The N_C–N_i pair in 4H-SiC (4H polytype, charge +1, Cs symmetry, local vibrational mode: the 3rd highest of 5, mostly of atoms other than the defect's N and N) was studied in DFT (r2SCAN), where its ¹²C→¹³C isotope shift of the harmonic frequency for one C atom 1.39 Å from the defect's N equals -31.0 cm⁻¹.